Simulation summary

one-shot HSE06 on r²SCAN+rVV10 orbitals and geometries gives a substrate-free ZrO2 film 8 cation layers thick, cut parallel to the (110) plane of the tetragonal P42/nmc crystal (indexed to lattice parameters 3.6, 3.6 and 5.2 Å, clean slab with relaxed in-plane lattice vectors, areas of the bulk-truncated slab) (remark: not checked against measurements) a surface energy σ (mean of both faces) of 1.6 J/m2, an energy with respect to the bulk monoclinic (P21/c) phase of 419.5 meV per cation and an E_rel of the parent crystal (reference: bulk monoclinic P21/c) of 96.6 meV per cation.
LDA on r²SCAN+rVV10 geometries gives a substrate-free HfO2 film 8 cation layers thick, cut parallel to the (100) plane of the tetragonal P42/nmc crystal ((a, b, c) = (3.6, 3.6, 5.2) Å for indexing, 2:1 Cl-for-O exchange on both faces, 1 O replaced per face per 37 Å² cell) (remark: not checked against measurements; it may have no barrier to the lower form; only metastable) a surface energy σ (mean of both faces, relative to the crystal and free HCl and H2O at 0 K) of 0.7 J/m2, a relative energy (references: monoclinic P21/c bulk, free HCl and free H2O, 0 K) of 301.4 meV per cation and a size of the vacuum-level shift from one face to the other of 0.00 eV.
PBEsol on r²SCAN+rVV10 geometries gives a substrate-free Hf0.5Zr0.5O2 film 5 cation layers thick, cut parallel to the (101) plane of the tetragonal P42/nmc crystal (-1.5% equibiaxial strain, adsorbate-free, plane-by-plane Hf/Zr alternation, hkl relative to a 3.6 × 3.6 × 5.2 Å cell) (remark: not checked against measurements) a surface energy σ (mean of both faces, relative to the equally strained crystal) of 1.1 J/m2, an energy difference ΔE relative to the undeformed monoclinic (P21/c) bulk crystal of 415.4 meV per cation, an energy of the equally strained parent crystal relative to the unstrained bulk monoclinic (P21/c) phase of 113.0 meV per cation and an E_vac(P+ face) − E_vac(P− face) of -0.06 eV.